Calculated properties

Task: estimate the r2SCAN shifted to the HSE06 gap result for Li2 Pb1 Se4 Si1 (No. 8).
Answer: refractive index at 589 nm (at 56° from c) 2.97, refractive index at 589 nm (at 16° from a) 3.04 and refractive index at 589 nm (along b) 3.10